Simulation summary

Formula & Space group & Case & Theory & Remark & Result \\
\hline
trigonal Li2Pt(IO3)6 & P3, no. 143 & Pt(Li), 1b site (1/3, 2/3, 0.45) & HSE06 hybrid DFT & further charges may be stable & transition level above valence band (+3/+2) 1.29 eV; transition level below conduction band (+3/+2) 2.25 eV; transition level above valence band (+2/+1) 1.48 eV; transition level below conduction band (+2/+1) 2.05 eV \\
tetragonal Hf2Co2Ir2GaAl & P-4m2, no. 115 & (100) facet, top layer HfCoIrAl, then HfCoIrGa and, on the other side, top layer HfCoIrGa, then HfCoIrAl & r2SCAN meta-GGA & - & mean surface energy 2.18 J/m²; mean tensile surface stress averaged over directions 3.8 N/m \\
triclinic KHg2NpBr8 & P-1, no. 2 & - & r²SCAN+rVV10 & - & volume 34.3 Å³ per atom \\
orthorhombic dicalcium ruthenate & Pbca, no. 61 & (001) facet, top layer O, then Ca & r2SCAN meta-GGA & - & surface energy 0.83 J/m² \\
alpha-quartz silicon(IV) oxide & P3_221, no. 154 & Ga(Si)-Al(Si) pair & HSE06 hybrid DFT & shallow levels aren't counted & lowest stable charge -2 e \\
zinc-blende gallium(III) antimonide & F-43m, no. 216 & H(i), optimal growth conditions for forming the defect & r²SCAN+rVV10 with HSE06 band edges & - & formation energy with Fermi level in mid gap 2.00 eV \\
orthorhombic DyAsTe & Pnma, no. 62 & (102) facet, top layer As, then Te, from the bulk band edges & HSE06 hybrid DFT & 4f levels left out & ionization potential 5.19 eV \\
orthorhombic ReAl6 & Cmcm, no. 63 & (001) facet, top layer Al, then ReAl2 & r2SCAN meta-GGA & - & work function 4.48 eV \\
double perovskite Ca2ScSbO6 & - & Va(Sc) & r²SCAN with HSE06 band edges & further charges may be stable & emission width at 300 K (electron capture at charge -2) 0.72 eV \\
orthorhombic CaLaTi2O6 & Pmn2_1, no. 31 & (010) facet, top layer 2 O, then La & r2SCAN meta-GGA & - & surface energy 1.37 J/m² \\
Ru2P & Pnma & (100) surface, ending in Ru over Ru and, on the other side, ending in Ru over 2 P & r2SCAN meta-GGA & - & mean surface energy 2.20 J/m²; mean tensile surface stress averaged over directions 3.5 N/m \\
hexagonal Ca2CuZn2P3 & P6_3/mmc, no. 194 & Zn(Cu), optimal growth conditions for forming the defect & r²SCAN with HSE06 band edges & - & formation energy with Fermi level in mid gap 0.58 eV \\
Ruddlesden–Popper Ba3Zr2O7 & - & (112) facet, top layer Ba (out of BaO), then O (out of BaO) and 2 O, from the bulk band edges & r2SCAN meta-GGA & - & electron affinity 0.54 eV \\
cubic ZnBe3Se4 & P-43m, no. 215 & Se(i), optimal growth conditions for forming the defect & r²SCAN with HSE06 band edges & further charges may be stable & formation energy with Fermi level at valence band top (charge +2) 2.16 eV; formation energy with Fermi level at valence band top (charge +1) 2.74 eV; formation energy with Fermi level at valence band top (charge 0) 3.21 eV; formation energy with Fermi level at valence band top (charge -2) 9.42 eV \\
orthorhombic K2Pd3S4 & Fddd, no. 70 & (001) facet, top layer K, then 2 S & r2SCAN meta-GGA & - & surface energy 0.12 J/m² \\
monoclinic TaWTeSe3 & Pm, no. 6 & - & r²SCAN+rVV10 & - & exfoliation energy 23.6 meV/Å²; exfoliation energy 81 meV/atom; exfoliation energy from a better stacking 24.0 meV/Å² \\